Calculated properties

| compound | case | method | remark | result |
|---|---|---|---|---|
| splitting of adsorbed SiH2N(C(CH3)(NCH3))(CH3) into surface-bound SiH2 and N,N'-dimethylacetamidinate fragments on the CsCl-type RuSi(110) face terminated by both ruthenium and silicon | Me-amd: N,N'-dimethylacetamidinate | harmonic transition-state theory on r2SCAN+rVV10//rev-vdW-DF2 | the same calculation in rev-vdW-DF2 missed its lab check on barriers | base-10 logarithm of the forward reaction rate constant in s⁻¹ at 200 °C 5.6; base-10 logarithm of the forward reaction rate constant in s⁻¹ at 300 °C 6.9; base-10 logarithm of the forward reaction rate constant in s⁻¹ at 400 °C 7.7; 300 °C reverse rate constant per site at unit coverages, log10(k/s⁻¹) 9.3 |
| bond scission of adsorbed SiH(CH3)3 that gives Si(CH3)3* and H* on iridium (111) | - | harmonic transition-state theory on r2SCAN+rVV10//rev-vdW-DF2 | the same calculation in rev-vdW-DF2 missed its lab check on barriers; the path may rise further; it probably has a faster way to split; only an estimate, as no saddle converged | base-10 logarithm of the forward reaction rate constant in s⁻¹ at 200 °C 10.6; base-10 logarithm of the forward reaction rate constant in s⁻¹ at 300 °C 10.9; base-10 logarithm of the forward reaction rate constant in s⁻¹ at 400 °C 11.1; 300 °C reverse rate constant per site at unit coverages, log10(k/s⁻¹) -2.5; log10 of the reactive sticking coefficient at 300 °C -0.1 |
| the reaction cyclo[C(CH2CH3)(O)CHCHCHCH]* → cyclo[C(CH2CH3)(O)CHCCHCH]* + H* on Rh(211) | - | harmonic transition-state theory on RPBE//rev-vdW-DF2 | - | base-10 logarithm of the forward reaction rate constant in s⁻¹ at 200 °C 2.0; base-10 logarithm of the forward reaction rate constant in s⁻¹ at 300 °C 4.0; base-10 logarithm of the forward reaction rate constant in s⁻¹ at 400 °C 5.4; 300 °C reverse rate constant per site at unit coverages, log10(k/s⁻¹) 8.3 |
| surface reaction RhH(ads) + H(ads) → Rh(ads) + H2(ads) on RhAl(110), Al/Rh-terminated | - | harmonic transition-state theory on r2SCAN+rVV10//rev-vdW-DF2 | the same calculation in rev-vdW-DF2 missed its lab check on barriers; only an estimate, as no saddle converged | log10 of the forward rate constant in s⁻¹ at 200 °C, per site at unit coverages -1.4; log10 of the forward rate constant in s⁻¹ at 300 °C, per site at unit coverages 1.0; log10 of the forward rate constant in s⁻¹ at 400 °C, per site at unit coverages 2.6; 300 °C reverse rate constant per site at unit coverages, log10(k/s⁻¹) 5.0 |
| surface reaction CCHCHCHC_ads → CHCHC_ads + CHC_ads over Ru(0001) | - | harmonic transition-state theory on rev-vdW-DF2 | this method missed its lab check on barriers | base-10 logarithm of the forward reaction rate constant in s⁻¹ at 200 °C -4.0; base-10 logarithm of the forward reaction rate constant in s⁻¹ at 300 °C -1.0; base-10 logarithm of the forward reaction rate constant in s⁻¹ at 400 °C 1.1; 300 °C reverse rate constant per site at unit coverages, log10(k/s⁻¹) 3.0 |
| MoO(NH2)Cl2* + H* → MoO(NH2)Cl* + HCl* on the Mo/N-terminated β-Mo2N(001) surface | - | harmonic transition-state theory on rev-vdW-DF2 | this method missed its lab check on barriers; the program warned about an electronic state; only an estimate, as no saddle converged | log10 of the forward rate constant in s⁻¹ at 200 °C, per site at unit coverages -14.2; log10 of the forward rate constant in s⁻¹ at 300 °C, per site at unit coverages -9.1; log10 of the forward rate constant in s⁻¹ at 400 °C, per site at unit coverages -5.5; 300 °C reverse rate constant per site at unit coverages, log10(k/s⁻¹) 9.2 |
| AlCl2* + CuI* → AlCl2I* + Cu* step on the (001) surface of θ-CuAl2 with Al termination | - | harmonic transition-state theory on optB88-vdW//rev-vdW-DF2 | the same calculation in rev-vdW-DF2 missed its lab check on barriers; the saddle is only one stage's, and another may be higher; DFT didn't follow the whole path | log10 of the forward rate constant in s⁻¹ at 200 °C, per site at unit coverages 6.0; log10 of the forward rate constant in s⁻¹ at 300 °C, per site at unit coverages 7.1; log10 of the forward rate constant in s⁻¹ at 400 °C, per site at unit coverages 7.8 |
| reaction of adsorbed NH with adsorbed O to form adsorbed OH and adsorbed N on molybdenum (111) | - | harmonic transition-state theory on rev-vdW-DF2 | this method missed its lab check on barriers | log10 of the forward rate constant in s⁻¹ at 200 °C, per site at unit coverages 7.9; log10 of the forward rate constant in s⁻¹ at 300 °C, per site at unit coverages 8.8; log10 of the forward rate constant in s⁻¹ at 400 °C, per site at unit coverages 9.4; 300 °C reverse rate constant per site at unit coverages, log10(k/s⁻¹) 10.6 |